Compound  Space group  Theory  Result
Li15Au4  I-43d  r²SCAN  interband ε2 (0.5 eV) 109; interband ε2 (0.75 eV) 51; interband ε2 (1 eV) 33; interband ε2 (1.25 eV) 28; interband ε2 (1.5 eV) 18; interband ε2 (2 eV) 8.0
Y6SnSe2S3  C2/m  r²SCAN  interband ε2 (0.5 eV) 71; interband ε2 (0.75 eV) 32; interband ε2 (1 eV) 21; interband ε2 (1.25 eV) 14; interband ε2 (1.5 eV) 9.3; interband ε2 (2 eV) 7.3
MgTi2Ni2  P4/mbm  r²SCAN  interband ε2 (0.5 eV) 82; interband ε2 (0.75 eV) 46; interband ε2 (1 eV) 35; interband ε2 (1.25 eV) 29; interband ε2 (1.5 eV) 25; interband ε2 (2 eV) 25
Sr2In3Sn2  C2/m  r²SCAN  interband ε2 (0.5 eV) 56; interband ε2 (0.75 eV) 38; interband ε2 (1 eV) 30; interband ε2 (1.25 eV) 29; interband ε2 (1.5 eV) 26; interband ε2 (2 eV) 25
Sc3RuIr2  P-3m1  r²SCAN  interband ε2 (3 eV) 9.5; interband ε2 (5 eV) 17
Ta2Pd9Ag  P4/mmm  r²SCAN  interband ε2 (3 eV) 23; interband ε2 (5 eV) 6.9
SrNi  Cmcm  r²SCAN  interband ε2 (0.5 eV) 27; interband ε2 (0.75 eV) 22; interband ε2 (1 eV) 20; interband ε2 (1.25 eV) 17; interband ε2 (1.5 eV) 16; interband ε2 (2 eV) 15
Sc2Mg2Ag2CdTl  P-4m2  r²SCAN  interband ε2 (0.5 eV) 35; interband ε2 (0.75 eV) 43; interband ε2 (1 eV) 40; interband ε2 (1.25 eV) 27; interband ε2 (1.5 eV) 16; interband ε2 (2 eV) 9.7
Sr3Cu4Ga2  C2/m  r²SCAN  interband ε2 (3 eV) 4.6; interband ε2 (5 eV) 4.9
LaNiPtGa2  P4/nmm  r²SCAN  interband ε2 (0.5 eV) 77; interband ε2 (0.75 eV) 52; interband ε2 (1 eV) 41; interband ε2 (1.25 eV) 24; interband ε2 (1.5 eV) 18; interband ε2 (2 eV) 15
ZrCoCuIn  F-43m  r²SCAN  interband ε2 (3 eV) 14; interband ε2 (5 eV) 11
ZrPd2Cd  Fm-3m  r²SCAN  interband ε2 (3 eV) 14; interband ε2 (5 eV) 11
Nb2GeB  P63/mmc  r²SCAN  interband ε2 (3 eV) 16; interband ε2 (5 eV) 14
CaPd4In2Ga  R-3m  r²SCAN  interband ε2 (0.5 eV) 83; interband ε2 (0.75 eV) 35; interband ε2 (1 eV) 18; interband ε2 (1.25 eV) 15; interband ε2 (1.5 eV) 10; interband ε2 (2 eV) 7.4
Sc6PtSe2  P-62m  r²SCAN  interband ε2 (0.5 eV) 46; interband ε2 (0.75 eV) 36; interband ε2 (1 eV) 23; interband ε2 (1.25 eV) 34; interband ε2 (1.5 eV) 27; interband ε2 (2 eV) 16
Sr2Pd3GeSb4  P-4m2  r²SCAN  interband ε2 (0.5 eV) 108; interband ε2 (0.75 eV) 43; interband ε2 (1 eV) 18; interband ε2 (1.25 eV) 13; interband ε2 (1.5 eV) 11; interband ε2 (2 eV) 13